Simulation summary

RPBE predicts that Zr₃VN₄ [Pm3̄m] (+1% biaxial strain in the (001) plane) has a DOS within ~0.4 eV of E_F of 0.258 states/eV per atom and a max. atomic spin moment m_s of 1.978 μ_B.
r²SCAN predicts that ordered Hf₀.₂₅Zr₀.₇₅N [P3̄m1] (P-3m1 order with 25% unlike pairs) has a DOS within ~0.4 eV of E_F of 0.251 states/eV per atom.
PBE predicts that HfZrV₂O₈ [Pm] has a DOS within ~0.4 eV of E_F of 0.188 states/eV per atom, a spin polarisation of the electronic states near the Fermi level of 89.50 % and a max. atomic spin moment m_s of 1.150 μ_B.
PBE+D3(BJ) predicts that Hf3ZrSe3STe4 [Cm] (+0.8% uniaxial strain along [010]) has a DOS within ~0.4 eV of E_F of 0.218 states/eV per atom, a strain energy of 0.316 meV/atom and a uniaxial tensile stress (negative in compression) of 0.594 GPa.